Calculated properties

With r2SCAN, we obtain for substitutional chromium on the hafnium site in Hf2Ge (I4/mcm, #140) (1 of 16 replaced) a DOS near E_F (about ±0.4 eV) of 0.437 states/eV per atom and a spin polarisation of the electronic states near the Fermi level of 13.26 %.
With PBEsol, we obtain for a neutral H interstitial in Ti5Ru4Al (P4/mmm) (40-atom cell) a DOS near E_F (about ±0.4 eV) of 0.518 states/eV per atom.
With BEEF-vdW, we obtain for a neutral hydrogen interstitial defect in CaPt4Ag (F-43m, #216) (periodic cell with 24 atoms) a DOS near E_F (about ±0.4 eV) of 0.530 states/eV per atom.
With PBEsol, we obtain for a neutral oxygen vacancy defect (next to 1 Cu and 1 La) in BaLaCuO4 (I4mm, #107) (periodic cell with 35 atoms) a DOS near E_F (about ±0.4 eV) of 0.291 states/eV per atom.
With LDA, we obtain for ordered LaFeGe0.5Si0.5 (P4mm, #99) a DOS near E_F (about ±0.4 eV) of 0.923 states/eV per atom.
With LDA, we obtain for ordered CoGa0.25Al0.75 (Pmmm, #47) a DOS near E_F (about ±0.4 eV) of 0.550 states/eV per atom.
With HSE06, we obtain for substitutional germanium on the silicon site (site 2 of 3) in Ca2Pt3PdSi4 (C222, #21) (1 of 12 replaced) a DOS near E_F (about ±0.4 eV) of 0.354 states/eV per atom.
With SCAN, we obtain for a neutral oxygen interstitial defect in RuRh7 (Fm-3m, #225) (periodic cell with 32 atoms) a DOS near E_F (about ±0.4 eV) of 1.192 states/eV per atom.
Calculations on V6IrAu (Pm-3, #200) with optB88-vdW yield a DOS near E_F (about ±0.4 eV) of 1.116 states/eV per atom.
Calculations on 1T-silicon ditelluride with r2SCAN+rVV10 (remark: doubtful) yield a DOS near E_F (about ±0.4 eV) of 0.351 states/eV per atom.
Calculations on substitutional platinum on the titanium site in TiPdGe (P31m, #157) (1 of 9 replaced) with r2SCAN+rVV10 yield a DOS near E_F (about ±0.4 eV) of 0.642 states/eV per atom.
With PBEsol, we obtain for substitutional hafnium on the scandium site in ScZrRuIr (F-43m, #216) (1 of 8 replaced) a DOS near E_F (about ±0.4 eV) of 0.419 states/eV per atom.
Calculations on a neutral phosphorus vacancy defect in SrCoZnP (P4/nmm, #129) (periodic cell with 32 atoms) with r2SCAN yield a DOS near E_F (about ±0.4 eV) of 0.574 states/eV per atom, a maximum site-projected spin moment of 0.000 μ_B and a spin polarisation of the electronic states near the Fermi level of 3.99 %.
Calculations on ε1-Cu3Ge (Pmmn) with PBEsol yield a DOS near E_F (about ±0.4 eV) of 0.261 states/eV per atom.
Calculations on substitutional indium on the molybdenum site in D019 MoIr3 (1 of 6 replaced) with PBEsol yield a DOS near E_F (about ±0.4 eV) of 0.513 states/eV per atom.
Calculations on Zn substituting for Cu in LaYAgCu (P4mm) (1 in 8) with PBEsol yield a DOS near E_F (about ±0.4 eV) of 0.896 states/eV per atom.